[rev-vdW-DF2] AlH on Ru(0001): nearest-neighbour Al_ads–Ru_surf distance = 2.48 Å, nearest-neighbour H_ads–Ru_surf distance = 1.70 Å, d(Al–H) in the adsorbate = 1.93 Å
[rev-vdW-DF2] AlCl4 on Al-terminated RuAl(100): nearest-neighbour Al_ads–Ru_surf distance = 2.57 Å, d_min(Al_ads-Al_surf) = 2.81 Å, nearest-neighbour Cl_ads–Al_surf distance = 2.36 Å, longest aluminum-chlorine bond length in the adsorbate = 2.39 Å